First-principles data

Within HSE06 on r2SCAN geometries, an O atom (bonded to 4 In; 3.76 Å from the defect) at an O vacancy (charge +2; the missing O was bonded to 1 In, 1 Ga and 1 Zn; nearest metals In at 2.3 Å, Zn at 2.4 Å, Ga at 2.7 Å, Zn at 2.9 Å and Zn at 3.5 Å) in low-density non-crystalline InGaZnO₄ (mass density 4.75 g/cm³) (remark: such values missed their lab check; a learned potential made the glass; includes a lasting rearrangement of the glass; the sign means little, as η is near 1) is found to have a nuclear quadrupole coupling constant C_Q of ¹⁷O of 2.80 MHz.